DFT results

According to DFT (PBEsol), InP (under uniaxial strain of +2% in the [111] direction) has a longitudinal acoustic velocity (polycrystalline average) of 4.747 km s⁻¹, a speed of sound (shear waves, polycrystal) of 2.611 km s⁻¹ and a Θ$_D$ (elastic) of 294.0 K. In the lab, unstrained InP (F-43m) shows a longitudinal speed of sound of 5.13 km/s and a Debye temperature of 425 K. In the lab, unstrained InP (zincblende, F-43m) shows a transverse speed of sound of 3.103 km/s (300 K, one of two shear modes). According to DFT (PBEsol), In$_4$P$_3$Bi (P$\bar{4}$3m) has a longitudinal acoustic velocity (polycrystalline average) of 3.990 km s⁻¹, a speed of sound (shear waves, polycrystal) of 2.121 km s⁻¹ and a Θ$_D$ (elastic) of 231.9 K.